With PBE, we obtain for a Ga-on-Al substitution (Ga_Al) (6-fold site) in monoclinic Al₃N₄Y in C2/m (1 in every 12 substituted) a substitution energy of 2.18 eV.

With MACE-MPA-0 (machine-learned potential), we obtain for a B-on-Si substitution (B_Si) (site 3 of 4) in monoclinic CSi in Cm (1 in every 16 substituted) a substitution energy of 0.85 eV.

Calculations on an Al-on-Sn substitution (Al_Sn) in zinc-blende CSn (1 in every 16 substituted) with r2SCAN yield a substitution energy of -0.88 eV.

With PBE, we obtain for a Cl-on-Se substitution (Cl_Se) (next to 3 Nb) in hexagonal MoNbSe₄ in P6̄m2 (1 in every 16 substituted) (remark: doubtful: it includes the strain energy of another functional's geometry) a substitution energy of -1.25 eV.

With MACE-MPA-0+D3(BJ) (machine-learned potential), we obtain for a Ge-on-N substitution (Ge_N) (site 6 of 6) in trigonal Al₃GaIn₂N₆ in P3m1 (1 in every 18 substituted) a substitution energy of 4.45 eV.

With PBE, we obtain for a Ti-on-Ga substitution (Ti_Ga) (site 1 of 3) in rhombohedral AlGa₃Sb₄ in R3m (1 in every 12 substituted) (remark: doubtful) a substitution energy of 1.04 eV.

With PET-OMAD-S (machine-learned potential), we obtain for a Sn-on-Al substitution (Sn_Al) in rhombohedral AlGaO₃ in R32 (1 in every 8 substituted) a substitution energy of 5.21 eV.

With PBE, we obtain for an In-on-Al substitution (In_Al) in β-AlNi (1 in every 16 substituted) (remark: doubtful: it includes the strain energy of another functional's geometry) a substitution energy of 1.71 eV.

Calculations on an Au-on-Ge substitution (Au_Ge) in alpha-GeTe in R3m (-1.5% (0001) epitaxial strain, dopant fraction 1/16) with PET-OMAD-S (machine-learned potential) yield a substitution energy of 0.31 eV.

With PBEsol, we obtain for C substituting for B in RhB in P63/mmc (1 in 16) (remark: doubtful) a substitution energy of 2.66 eV.

With MS2, we obtain for a N-on-C substitution (N_C) (site 2 of 3) in rhombohedral C₃NbTa₃ in R3m (1 in every 12 substituted) (remark: doubtful: it includes the strain energy of another functional's geometry) a substitution energy of -0.95 eV.

Calculations on a Sb-on-Se substitution (Sb_Se) in orthorhombic PbSSeSn in Pmm2 (1 in every 8 substituted) with PBE (remark: doubtful) yield a substitution energy of 1.43 eV.

Calculations on a Li-on-Cu substitution (Li_Cu) in a sheet of C₂CuN₂S₂ (1 in every 5 substituted) with LDA yield a substitution energy of -1.63 eV.

Calculations on a Ge-on-Si substitution (Ge_Si) in willemite-II N₄Si₃ (1 in every 12 substituted) with MACE-MPA-0 (machine-learned potential) yield a substitution energy of 2.50 eV.

Calculations on an Al-on-Ga substitution (Al_Ga) (site 1 of 2) in rhombohedral Ga₂InO₆Sc in R3 (1 in every 8 substituted) with optB88-vdW (remark: doubtful: it includes the strain energy of another functional's geometry) yield a substitution energy of -3.25 eV.

Calculations on an In-on-Sn substitution (In_Sn) in trigonal SnTe₄Zr in P3̄m1 (1 in every 4 substituted) with rVV10 yield a substitution energy of -0.06 eV.

Calculations on an As-on-S substitution (As_S) (site 2 of 2) in trigonal Cd₃S₂Se in P3m1 (1 in every 8 substituted) with MACE-MPA-0 (machine-learned potential) yield a substitution energy of 1.35 eV.

With MACE-MPA-0 (machine-learned potential), we obtain for a Zn-on-In substitution (Zn_In) (site 3 of 4) in trigonal In₄SSe₃ in P3m1 (1 in every 16 substituted) (remark: doubtful: it includes the strain energy of another functional's geometry) a substitution energy of 0.54 eV.

Calculations on a Te-on-Sb substitution (Te_Sb) in rhombohedral Al₄AsP₂Sb in R3m (1 in every 4 substituted) with PBE yield a substitution energy of 0.06 eV.

Calculations on an As-on-Ge substitution (As_Ge) (site 2 of 5) in trigonal Ge₅Si₃ in P3m1 (1 in every 20 substituted) with LDA yield a substitution energy of 0.44 eV.

Calculations on Ag substituting for Mg (10-fold site) in Mg4AlSb in R-3m (1 in 16) with PBE (remark: doubtful: it includes the strain energy of another functional's geometry) yield a substitution energy of -0.02 eV.

Calculations on a Se-on-S substitution (Se_S) (site 1 of 2) in 3R-S₂W (1 in every 24 substituted) with PBE (remark: doubtful: it includes the strain energy of another functional's geometry) yield a substitution energy of 0.40 eV.

Calculations on Ga substituting for Al (next to 6 Al and 6 V) in TiV3Al2C2 in P3m1 (1 in 8) with r²SCAN+SOC (remark: doubtful: it includes the strain energy of another functional's geometry) yield a substitution energy of 0.02 eV.

Calculations on a Cu-on-Zn substitution (Cu_Zn) in trigonal CdO₂Zn in P3m1 (at a (0001) biaxial strain of -2.4% (ordered structure's axes), site fraction 1/9) with PBEsol yield a substitution energy of 2.59 eV.